Computed values

Formula	Symmetry	System	Theory	Remark	Result
monoclinic HfO2	P21/c	S on O's site next to S on O's site, charge +1, spin 1/2, on the O site with 3 Hf at a mean 2.08 Å and the O site with 3 Hf at a mean 2.08 Å, about C1 symmetry, nucleus: Hf with 6 O at 2.04 to 2.26 Å and 1 S at 2.60 Å, 2.6 Å from the atom with the most spin	HSE	this charge is never the stable one	spin density integrated over the atom's Voronoi cell -0.001 electrons; integrated d spin density inside the atomic PAW sphere -0.001 electrons
α-quartz SiO2	-	sulfur-tin pair (S(O)–Sn(Si)), charge +3, spin 1/2, about C1 symmetry, nucleus: Si with 4 O at 1.57 to 1.75 Å, 2.95 Å from the atom with the most spin	r2SCAN on HSE06 geometries	-	spin density integrated over the atom's Voronoi cell 0.002 electrons
diamond cubic Si	Fd-3m	In on Si's site next to interstitial Co, charge 0, spin 1, about C3v symmetry, nucleus: In with 4 Si at 2.47 to 2.59 Å and 1 Co at 2.57 Å, part of the defect, 2.57 Å from the atom with the most spin	PBEsol on HSE06 geometries	-	spin density integrated over the atom's Voronoi cell 0.104 electrons
4H-SiC	P63mc	Cl on C's site next to vanadium (V, which isn't a vacancy) on Si's site, 4H polytype, charge +3, spin 1/2, on the quasi-cubic site of C and the quasi-cubic site of Si, about Cs symmetry, nucleus: V with 4 C at 1.88 to 2.22 Å, 1 Cl at 2.47 Å and 3 Si at 2.57 to 2.62 Å, part of the defect and with the most spin	PBEsol on HSE06 geometries	-	spin density integrated over the atom's Voronoi cell 0.823 electrons
Ge	-	sulfur-vacancy pair (S(Ge)–V(Ge)), at the measured lattice, charge -1, spin 1/2, about Cs symmetry, nucleus: Ge with 3 Ge at 2.48 to 2.53 Å, with the most spin, mean of 2 alike	DD-PBE0 on HSE06 geometries	probably depends on the cell's size; sensitive to the k-mesh	spin density integrated over the atom's Voronoi cell 0.137 electrons
cubic Y2O3	-	iron replacing yttrium, charge 0, spin 5/2, on the Y site with 6 O at a mean 2.28 Å, about S6 symmetry, nucleus: Y with 6 O at 2.24 to 2.34 Å, 3.97 Å from the atom with the most spin, mean of 6 alike	DD-PBE0 on HSE06 geometries	-	spin density integrated over the atom's Voronoi cell 0.003 electrons
GaAs	-	nitrogen-sulfur pair (N(As)–S(As)), charge 0, spin 1/2, about Cs symmetry, nucleus: Ga with 1 N at 2.08 Å, 2 As at 2.55 Å and 1 S at 2.72 Å, with the most spin	r2SCAN on HSE06 geometries	this charge is never the stable one; probably depends on the cell's size	spin density integrated over the atom's Voronoi cell 0.209 electrons
hexagonal La2O3	P-3m1	Hf on La's site next to a vacancy of La, charge +1, spin 1/2, about C1 symmetry, nucleus: La with 7 O at 2.27 to 2.82 Å, 2.63 Å from the atom with the most spin	r2SCAN on HSE06 geometries	a lower, rearranged state exists	spin density integrated over the atom's Voronoi cell -0.005 electrons
beta-Ga2O3	C2/m	S on O's site next to a vacancy of Ga, charge 0, spin 1/2, on the Ga site with 4 O at a mean 1.84 Å and the O site with 3 Ga at a mean 1.87 Å, about C1 symmetry, nucleus: S with 1 O at 1.60 Å and 1 Ga at 2.30 Å, part of the defect and with the most spin	PBEsol on HSE06 geometries	a lower, rearranged state exists	spin density integrated over the atom's Voronoi cell 0.495 electrons
HfSiO4	I41/amd	phosphorus-vacancy pair (P(Si)–V(O)), charge 0, spin 1/2, about Cs symmetry, nucleus: Hf with 7 O at 2.11 to 2.26 Å, with the most spin	HSE	this charge is never the stable one	spin density integrated over the atom's Voronoi cell 0.357 electrons; local s-channel spin population (PAW-sphere projection) 0.005 electrons; p contribution to the site's PAW-sphere spin magnetisation 0.006 electrons; integrated d spin density inside the atomic PAW sphere 0.276 electrons
rutile SnO2	P42/mnm	indium-niobium pair (In(Sn)–Nb(Sn)), charge +1, spin 1/2, about Cs symmetry, nucleus: Sn with 6 O at 2.06 to 2.08 Å, 3.7 Å from the atom with the most spin	PBEsol on HSE06 geometries	-	spin density integrated over the atom's Voronoi cell -0.001 electrons
GaN	-	niobium replacing gallium, charge +1, spin 1/2, about C1 symmetry, nucleus: Nb with 4 N at 1.98 to 2.05 Å, part of the defect and with the most spin	HSE	-	spin density integrated over the atom's Voronoi cell 0.753 electrons; local s-channel spin population (PAW-sphere projection) 0.007 electrons; p contribution to the site's PAW-sphere spin magnetisation 0.004 electrons; integrated d spin density inside the atomic PAW sphere 0.724 electrons
α-Al2O3	R-3c	Hf on Al's site next to Zn on Al's site, charge -1, spin 1/2, about C1 symmetry, nucleus: Hf with 6 O at 1.96 to 2.20 Å, part of the defect and with the most spin	DD-PBE0 on HSE06 geometries	-	spin density integrated over the atom's Voronoi cell 0.661 electrons
zinc-blende Si0.5Ge0.5	F-43m	manganese replacing silicon, an ordered alloy, charge -1, spin 2, about Cs symmetry, nucleus: Ge with 3 Si at 2.36 to 2.40 Å and 1 Mn at 2.47 Å, 2.47 Å from the atom with the most spin, mean of 2 alike	DD-PBE0 on HSE06 geometries	may be spin-contaminated	spin density integrated over the atom's Voronoi cell -0.017 electrons
ordered Hf0.5Zr0.5O2	Pc	aluminum-nitrogen pair (Al(Zr)–N(O)), polar orthorhombic phase, Hf and Zr in alternate (001) planes, charge +3, spin 1/2, on the O site with 1 Hf and 2 Zr at a mean 2.11 Å, about C1 symmetry, nucleus: Hf with 7 O at 2.06 to 2.30 Å, 3.1 Å from the atom with the most spin	PBEsol on HSE06 geometries	-	spin density integrated over the atom's Voronoi cell 0.012 electrons
C	Fd-3m	B on C's site next to Si on C's site, charge 0, spin 1/2, about C3v symmetry, nucleus: C with 3 C at 1.53 to 1.55 Å and 1 B at 1.54 Å, 1.54 Å from the atom with the most spin, mean of 3 alike	r2SCAN on HSE06 geometries	-	spin density integrated over the atom's Voronoi cell 0.033 electrons
zircon-type ZrSiO4	-	fluorine-vacancy pair (F(O)–V(Si)), charge 0, spin 1/2, about Cs symmetry, nucleus: F with 2 Zr at 2.04 to 2.24 Å, part of the defect, 2.65 Å from the atom with the most spin	PBEsol on HSE06 geometries	-	spin density integrated over the atom's Voronoi cell 0.001 electrons
AlN	-	carbon-magnesium pair (C(N)–Mg(Al)), charge 0, spin 1, about Cs symmetry, nucleus: C with 3 Al at 1.95 to 2.03 Å and 1 Mg at 2.24 Å, part of the defect and with the most spin	r2SCAN on HSE06 geometries	the ground state is unsure	spin density integrated over the atom's Voronoi cell 1.266 electrons
c-In2O3	-	osmium replacing indium, charge +1, spin 1, on the In site with 6 O at a mean 2.18 Å, about Ci symmetry, nucleus: In with 6 O at 2.12 to 2.29 Å, 3.35 Å from the atom with the most spin, mean of 2 alike	r2SCAN on HSE06 geometries	-	spin density integrated over the atom's Voronoi cell 0.013 electrons
zinc-blende GaP	F-43m	N on P's site next to interstitial H, charge 0, spin 1/2, about C3v symmetry, nucleus: P with 4 Ga at 2.33 to 2.36 Å, 2.33 Å from the atom with the most spin, mean of 3 alike	DD-PBE0 on HSE06 geometries	-	spin density integrated over the atom's Voronoi cell 0.050 electrons